First-principles data

wz-ZnO with Sc and compensating vacancies on 4.17% and 2.08% of the cation lattice sites, respectively, zero stress, single Zn45Sc2O48 SQS, lowest-energy unconstrained switching path found, 48 f.u. reversed / r2SCAN+rVV10 / volume per cation site (at the transition state): 24.02 Å³ / c/a ratio (at the transition state): 1.597 / calculated band gap (at the transition state): 1.3 eV
vacancy-compensated Mg-doped HfO2 (monoclinic, P21/c) with 3.12% Mg on cation sites and 1.56% vacancies on O sites, +2% biaxial strain relative to the polar phase's (111) plane, lowest-energy orientation for this phase, one Hf31MgO63 SQS cell / r2SCAN+rVV10 / volume per cation site: 33.16 Å³ / mean in-plane stress (positive if tensile): -2.2 GPa
wurtzite GaN with Y on 8.33% of the cation sites, (0001) film at +1% biaxial strain, one quasi-random Ga44Y4N48 cell, lowest unconstrained path found for polarization reversal in 48 formula units / r2SCAN+rVV10 / volume per cation site (at the transition state): 24.23 Å³ / c/a ratio (at the transition state): 1.609 / calculated band gap (at the transition state): 2.0 eV
wurtzite AlN with Y on 33.3% of the cation sites, (0001) film at +3% biaxial strain, one quasi-random Al32Y16N48 cell / r2SCAN+rVV10 / volume per cation site: 25.74 Å³ / c/a ratio: 1.452 / mean internal parameter u: 0.4080 / mean in-plane stress (positive if tensile): 7.3 GPa